Relaxed structures from a DFT study of the aqueous equilibrium [Sc(C6H4O2)(H2O)4]⁺ + C6H4O2²⁻ ⇌ [Sc(C6H4O2)2(H2O)2]⁻ + 2 H2O; ligand, in any protonation state: catecholate

They can include metastable forms and fragments. Learned potentials proposed many of the starting structures.

A dissolved species (12 C, 12 H, 6 O and 1 Sc atoms, charge -1, singlet), relaxed in B3LYP-D4 in a continuum of water:
31
pbc="F F F"
Sc 0.401 -0.679 0.241
O 0.997 0.344 1.965
C 1.592 1.522 1.723
C 2.104 2.368 2.715
C 2.714 3.587 2.366
C 2.812 3.964 1.024
C 2.303 3.125 0.016
C 1.694 1.91 0.349
O 1.181 1.051 -0.548
H 2.023 2.065 3.763
H 3.11 4.237 3.151
H 3.286 4.911 0.751
H 2.375 3.41 -1.038
O -0.239 -1.686 -1.477
C -1.562 -1.624 -1.69
C -2.224 -2.248 -2.755
C -3.619 -2.128 -2.894
C -4.356 -1.384 -1.97
C -3.705 -0.75 -0.895
C -2.319 -0.862 -0.744
O -1.618 -0.29 0.25
H -1.639 -2.828 -3.475
H -4.123 -2.621 -3.73
H -5.44 -1.291 -2.076
H -4.273 -0.166 -0.164
O 0.063 -2.413 1.647
O 2.392 -1.671 -0.163
H -0.405 -3.189 1.298
H 0.808 -2.763 2.16
H 2.487 -2.629 -0.04
H 3.181 -1.273 0.239

A dissolved species (12 C, 14 H, 7 O and 1 Sc atoms, charge -1, singlet), relaxed in B3LYP-D4 in a continuum of water:
34
pbc="F F F"
Sc -0.77 -0.217 0.278
O -1.335 0.025 -1.686
C -1.314 -1.108 -2.407
C -1.754 -1.209 -3.732
C -1.69 -2.441 -4.409
C -1.187 -3.572 -3.762
C -0.741 -3.486 -2.43
C -0.798 -2.267 -1.745
O -0.394 -2.091 -0.476
H -2.146 -0.318 -4.23
H -2.037 -2.508 -5.443
H -1.137 -4.53 -4.287
H -0.345 -4.366 -1.915
O 1 0.668 0.363
C 1.823 1.443 1.086
C 3.119 1.724 0.624
C 4.002 2.529 1.357
C 3.588 3.069 2.577
C 2.297 2.8 3.054
C 1.391 1.995 2.34
O 0.161 1.74 2.812
H 3.426 1.292 -0.333
H 5.005 2.728 0.971
H 4.263 3.699 3.163
H 1.964 3.218 4.009
O -2.847 -0.972 0.794
O -1.584 1.747 0.956
O -0.405 -0.726 2.43
H -3.329 -1.391 0.062
H -3.478 -0.362 1.209
H -2.49 1.82 1.292
H -0.946 1.892 1.752
H -1.148 -1.037 2.968
H -0.163 0.215 2.758

A dissolved species (12 C, 16 H, 8 O and 1 Sc atoms, charge -1, singlet), relaxed in B3LYP-D4 in a continuum of water:
37
pbc="F F F"
Sc 0.505 -0.694 0.24
O 1.612 1.069 2.921
C 2.037 2.117 2.199
C 2.611 3.244 2.818
C 3.058 4.351 2.084
C 2.938 4.352 0.692
C 2.371 3.243 0.049
C 1.918 2.124 0.767
O 1.382 1.08 0.12
H 2.701 3.234 3.909
H 3.498 5.207 2.604
H 3.281 5.207 0.103
H 2.269 3.226 -1.04
O -0.728 -3.141 -1.851
C -1.842 -2.405 -2.158
C -2.858 -3.021 -2.895
C -4.04 -2.34 -3.209
C -4.205 -1.02 -2.78
C -3.197 -0.397 -2.038
C -2.004 -1.065 -1.7
O -1.064 -0.458 -0.977
H -2.703 -4.052 -3.224
H -4.82 -2.841 -3.788
H -5.12 -0.47 -3.019
H -3.317 0.633 -1.69
O -0.59 0.075 2.077
O 1.425 -1.811 -1.196
O 2.073 -1.166 1.771
O -0.421 -2.66 0.986
H 1.936 -1.913 2.372
H -0.723 -3.167 0.207
H 2.168 -2.389 -0.973
H 0.101 -2.584 -1.682
H -1.271 0.738 1.888
H 0.192 0.576 2.512
H 2.018 -0.309 2.334
H -1.194 -2.574 1.565

A dissolved species (12 C, 12 H, 6 O and 1 Sc atoms, charge -1, singlet), relaxed in B3LYP-D4 in a continuum of water:
31
pbc="F F F"
Sc -1.377 1.322 0.365
O 1.955 -0.216 0.813
C 2.381 0.631 -0.167
C 3.611 0.374 -0.78
C 4.11 1.219 -1.779
C 3.366 2.336 -2.173
C 2.136 2.602 -1.562
C 1.619 1.769 -0.552
O 0.454 2.041 0.041
H 4.176 -0.506 -0.46
H 5.073 0.999 -2.246
H 3.741 3.003 -2.954
H 1.544 3.474 -1.855
O -0.59 -0.176 1.588
C -1.164 -1.386 1.436
C -0.802 -2.525 2.162
C -1.457 -3.747 1.927
C -2.47 -3.827 0.968
C -2.84 -2.688 0.231
C -2.196 -1.465 0.453
O -2.475 -0.328 -0.205
H -0.008 -2.448 2.91
H -1.169 -4.633 2.499
H -2.98 -4.777 0.785
H -3.63 -2.744 -0.524
O -1.956 2.047 -1.673
O -2.331 2.566 1.56
H -3.125 2.339 2.062
H -2.846 1.865 -2.015
H -1.75 2.961 -1.929
H 1 -0.081 1.072

A dissolved species with 12 outer waters (12 C, 36 H, 18 O and 1 Sc atoms, charge -1, singlet), relaxed in B3LYP-D4 in a continuum of water:
67
pbc="F F F"
Sc 0.249 -0.365 0.339
O 0.932 0.57 2.108
C 1.366 1.837 1.944
C 1.737 2.679 2.995
C 2.168 3.99 2.726
C 2.226 4.452 1.41
C 1.86 3.611 0.344
C 1.434 2.301 0.599
O 1.054 1.429 -0.349
H 1.683 2.305 4.021
H 2.454 4.645 3.553
H 2.558 5.473 1.2
H 1.904 3.965 -0.688
O -0.578 -0.98 -1.488
C -1.873 -0.64 -1.669
C -2.596 -0.925 -2.831
C -3.936 -0.519 -2.943
C -4.553 0.166 -1.892
C -3.835 0.454 -0.719
C -2.499 0.06 -0.602
O -1.729 0.333 0.474
H -2.102 -1.458 -3.647
H -4.493 -0.742 -3.856
H -5.596 0.481 -1.978
H -4.303 0.996 0.107
O -0.258 -2.138 1.505
O 2.082 -1.497 -0.109
H -0.272 -3.01 1.021
H 0.136 -2.319 2.395
H 2.648 -1.52 0.696
H 2.629 -1.224 -0.89
O -2.838 -0.143 2.891
H -2.457 0.028 1.989
H -3.202 -1.039 2.839
O 0.033 -3.496 -2.33
H -0.166 -2.558 -2.083
H 0.986 -3.505 -2.579
O 0.797 -2.45 3.991
H 0.312 -1.632 4.286
H 0.455 -3.177 4.531
O -0.304 -4.456 0.163
H -0.139 -4.175 -0.78
H 0.465 -4.995 0.405
O -2.32 3.11 -2.109
H -2.897 2.333 -2.192
H -2.131 3.158 -1.14
O -0.431 -0.067 4.329
H -1.332 -0.141 3.937
H 0.114 0.245 3.558
O 2.983 -1.222 2.526
H 2.5 -1.881 3.057
H 2.325 -0.488 2.464
O -1.718 3.054 0.607
H -1.683 2.064 0.643
H -0.791 3.33 0.697
O 2.738 -3.547 -3.047
H 3.232 -4.09 -2.415
H 3.025 -2.622 -2.864
O 0.906 -0.068 -3.585
H 0.361 -0.49 -2.876
H 0.724 0.892 -3.439
O 3.193 -0.887 -2.474
H 2.41 -0.477 -2.944
H 3.961 -0.328 -2.662
O 0.358 2.483 -2.724
H 0.631 2.141 -1.83
H -0.598 2.685 -2.618

A dissolved species with 12 outer waters (12 C, 38 H, 19 O and 1 Sc atoms, charge -1, singlet), relaxed in B3LYP-D4 in a continuum of water:
70
pbc="F F F"
Sc -0.343 0.557 0.049
O -0.928 -1.442 0.044
C -2.214 -1.719 -0.245
C -2.702 -3.018 -0.43
C -4.058 -3.229 -0.734
C -4.925 -2.141 -0.855
C -4.445 -0.832 -0.677
C -3.096 -0.608 -0.373
O -2.564 0.611 -0.19
H -2.013 -3.861 -0.333
H -4.428 -4.248 -0.875
H -5.98 -2.302 -1.092
H -5.115 0.026 -0.772
O 1.484 0.153 -1.064
C 2.603 -0.072 -0.356
C 3.839 -0.398 -0.923
C 4.941 -0.665 -0.092
C 4.804 -0.6 1.297
C 3.565 -0.269 1.872
C 2.462 -0.01 1.051
O 1.23 0.29 1.505
H 3.93 -0.454 -2.011
H 5.905 -0.925 -0.539
H 5.66 -0.807 1.944
H 3.449 -0.221 2.957
O -1.157 1.274 2.022
O -0.825 0.675 -2.202
O -0.168 2.717 -0.261
H -2.085 1.589 2.046
H -0.929 1 2.941
H -0.097 0.933 -2.797
H -1.58 1.269 -2.408
H 0.162 3.293 0.479
H 0.201 3.065 -1.112
O 0.848 -1.346 -4.692
H -0.057 -1.255 -5.028
H 0.747 -1.755 -3.8
O 0.349 -3.382 1.436
H -0.133 -2.695 0.904
H 1.204 -3.478 0.963
O 1.533 2.158 3.436
H 0.87 1.898 4.099
H 1.428 1.46 2.734
O 0.74 4.192 1.804
H 0.997 3.504 2.473
H 0.012 4.684 2.213
O 1.69 1.093 -3.537
H 1.45 0.321 -4.096
H 1.77 0.713 -2.619
O 0.769 -1.527 3.457
H 0.946 -0.826 2.778
H 0.567 -2.308 2.892
O -3.809 2.031 1.638
H -3.851 2.956 1.353
H -3.469 1.528 0.844
O 2.626 -3.501 -0.263
H 3.276 -2.805 -0.075
H 2.058 -3.108 -0.968
O 0.871 -2.25 -2.063
H 0.059 -2.35 -1.531
H 1.151 -1.337 -1.781
O 0.852 3.587 -2.637
H 0.151 3.971 -3.186
H 1.118 2.762 -3.104
O -3.141 2.218 -2.218
H -2.901 3.125 -1.972
H -3.056 1.693 -1.375
O -0.606 0.489 4.603
H -1.411 0.3 5.106
H -0.231 -0.39 4.344
